Within DFT (r2SCAN), tetragonal Al₅RhMg (space group P4/mmm) is found to have an absorptive part ε_2 of the interband dielectric function averaged from 800 to 2500 nm of 44.
orthorhombic InZnCo₂ (space group Pmmm) was studied in DFT (r2SCAN), where its absorptive part ε_2 of the interband dielectric function averaged from 800 to 2500 nm equals 11.